{"formula": "LiMg3Ag4", "sg": "Im-3m", "case": "Al substituting for Li, 1 in 4", "xc": "SevenNet-0 (machine-learned potential)", "substitution energy [eV]": 0.34}
{"formula": "rutile-type MgF₂", "case": "Au substituting for Mg (AuMg), doped at 1 in 8, biaxially strained by +1.5% in the (001) plane", "xc": "AM05", "substitution energy [eV]": 9.33}
{"formula": "cubic Laves phase LaRu₂", "case": "Cu substituting for Ru (CuRu), 1 in every 16 substituted", "xc": "AM05", "remark": "doubtful: it includes the strain energy of another functional's geometry", "substitution energy [eV]": -0.56}
{"formula": "CrN", "sg": "I4/mmm, no. 139", "case": "C substituting for N (CN), 1 in every 16 substituted", "xc": "MACE-MPA-0 (machine-learned potential)", "substitution energy [eV]": 0.47}
{"formula": "HfSSe", "sg": "R3m", "case": "P substituting for Se (site 2 of 2), 1 in 8", "xc": "DFT (PBEsol)", "remark": "doubtful: it includes the strain energy of another functional's geometry", "substitution energy [eV]": 2.18}
{"formula": "PtSeTe", "sg": "P3m1, no. 156", "case": "Cl substituting for Se (ClSe), 1 in every 9 substituted", "xc": "DFT (PBE)", "remark": "doubtful: it includes the strain energy of another functional's geometry", "substitution energy [eV]": 0.19}
{"formula": "W₂SSe₃", "sg": "P3m1, no. 156", "case": "As substituting for Se (AsSe) (site 2 of 3), 1 in every 12 substituted", "xc": "MACE-MPA-0 (machine-learned potential)", "remark": "doubtful: it includes the strain energy of another functional's geometry", "substitution energy [eV]": 1.27}
{"formula": "HfTiSi2", "sg": "Pmn21", "case": "Ge substituting for Si (next to 3 Hf, 2 Si and 4 Ti), 1 in 16", "xc": "r2SCAN+SOC", "remark": "doubtful: it includes the strain energy of another functional's geometry", "substitution energy [eV]": 0.37}
{"formula": "MoTe₂", "case": "Bi substituting for Te (BiTe) in a sheet, 1 in every 24 substituted", "xc": "MACE-MPA-0 (machine-learned potential)", "substitution energy [eV]": 1.21}
{"formula": "Ga₃AsSb₂", "sg": "Pm, no. 6", "case": "Ge substituting for Ga (GeGa) (site 3 of 6), 1 in every 12 substituted", "xc": "DFT (PBEsol)", "remark": "doubtful", "substitution energy [eV]": 0.73}
{"formula": "SrPd₂As₂", "sg": "P2/m, no. 10", "case": "Pt substituting for Pd (PtPd), 1 in every 12 substituted", "xc": "DFT (PBE)", "substitution energy [eV]": 0.19}
{"formula": "Sc₂InAl₂N₅", "sg": "R3m, no. 160", "case": "Zn substituting for In (ZnIn), 1 in every 4 substituted", "xc": "r2SCAN+rVV10+SOC", "remark": "doubtful: it includes the strain energy of another functional's geometry", "substitution energy [eV]": 0.79}
{"formula": "Ga₄P₃As", "sg": "R-3m, no. 166", "case": "Se substituting for As (SeAs), 1 in every 4 substituted", "xc": "DFT (PBE)", "substitution energy [eV]": 0.34}
{"formula": "kalsilite KAlSiO₄", "sg": "P31c, no. 159", "case": "Ge substituting for Si (GeSi), 1 in every 6 substituted", "xc": "r2SCAN meta-GGA", "substitution energy [eV]": 3.97}
{"formula": "Cu₂HgSiSe₄", "sg": "I-4, no. 82", "case": "Al substituting for Si (AlSi), 1 in every 4 substituted", "xc": "rVV10", "remark": "doubtful: it includes the strain energy of another functional's geometry", "substitution energy [eV]": -1.16}
{"formula": "Sc₃In₂N₅", "sg": "C2/m, no. 12", "case": "Ca substituting for Sc (CaSc) (site 1 of 2), 1 in every 9 substituted", "xc": "optB88-vdW", "remark": "doubtful: it includes the strain energy of another functional's geometry", "substitution energy [eV]": 2.64}
{"formula": "InGaZnO4", "sg": "R3m", "case": "Cd substituting for Zn, 1 in 7", "xc": "PW91", "remark": "doubtful: it includes the strain energy of another functional's geometry", "substitution energy [eV]": 1.02}
{"formula": "Ba₂ZrTiO₆", "sg": "P4mm, no. 99", "case": "Hf substituting for Ti (HfTi), 1 in every 4 substituted", "xc": "DFT (PBEsol)", "remark": "doubtful", "substitution energy [eV]": -1.18}
{"formula": "Si₆GeSn₅", "sg": "P3m1, no. 156", "case": "Sb substituting for Sn (SbSn) (site 5 of 5), 1 in every 15 substituted", "xc": "rev-vdW-DF2", "remark": "doubtful: it includes the strain energy of another functional's geometry", "substitution energy [eV]": 0.56}
{"formula": "GaB2P3", "sg": "P3m1", "case": "Si substituting for P (next to 1 B), 1 in 12", "xc": "PET-MAD-S 1.6 (machine-learned potential)", "substitution energy [eV]": 1.54}
{"formula": "MnPd₂", "sg": "Pnma, no. 62", "case": "Ti substituting for Mn (TiMn), 1 in every 8 substituted", "xc": "DFT (PBEsol)", "substitution energy [eV]": -1.53}
{"formula": "YSb", "sg": "F-43m, no. 216", "case": "La substituting for Y (LaY), 1 in every 16 substituted", "xc": "SevenNet-l3i5 (machine-learned potential)", "substitution energy [eV]": -0.33}
{"formula": "MnAl₂O₄ spinel", "case": "Bi substituting for Mn (BiMn), 1 in every 8 substituted", "xc": "AM05", "remark": "doubtful: it includes the strain energy of another functional's geometry", "substitution energy [eV]": 4.56}
{"formula": "orthorhombic PtSi", "sg": "Pnma", "case": "Au substituting for Pt, 1 in 16", "xc": "PW91", "remark": "doubtful: it includes the strain energy of another functional's geometry", "substitution energy [eV]": 1.81}
{"formula": "Cd3S2Se", "sg": "P3m1", "case": "Al substituting for Cd (site 5 of 6), 1 in 18", "xc": "DFT-LDA", "remark": "doubtful: it includes the strain energy of another functional's geometry", "substitution energy [eV]": -0.08}
{"formula": "β-TiBr₃", "case": "Sn substituting for Ti (SnTi), 1 in every 6 substituted", "xc": "MACE-MPA-0 (machine-learned potential)", "remark": "doubtful: it includes the strain energy of another functional's geometry", "substitution energy [eV]": 1.90}
{"formula": "Hf2Nb3WN6", "sg": "P3m1", "case": "Zr substituting for W, 1 in 4", "xc": "DFT (PBE)", "substitution energy [eV]": -4.44}
{"formula": "HfNbSnS₆", "sg": "P3m1, no. 156", "case": "Ta substituting for Hf (TaHf), 1 in every 4 substituted", "xc": "DFT-LDA", "remark": "doubtful: it includes the strain energy of another functional's geometry", "substitution energy [eV]": 1.68}
{"formula": "Hf2Sn2S3Se5", "sg": "Pm", "case": "Bi substituting for Se (site 2 of 5), 1 in 10", "xc": "PET-OMat-S+D3(BJ) (machine-learned potential)", "substitution energy [eV]": 1.24}
{"formula": "Ru₅Ir", "sg": "R32, no. 155", "case": "Co substituting for Ir (CoIr), 1 in every 4 substituted", "xc": "DFT-LDA", "remark": "doubtful: it includes the strain energy of another functional's geometry", "substitution energy [eV]": 0.51}
{"formula": "InGaAlP3", "sg": "P3m1", "case": "Mg substituting for In, under +1% of biaxial strain in the (0001) plane (on the ordered crystal's own axes), 1 in 4", "xc": "SevenNet-l3i5 (machine-learned potential)", "substitution energy [eV]": -0.47}
{"formula": "PtNi₂CuAl₆", "sg": "P3m1, no. 156", "case": "Sn substituting for Al (SnAl) (next to 6 Ni), 1 in every 18 substituted", "xc": "DFT (PBEsol)", "substitution energy [eV]": 0.93}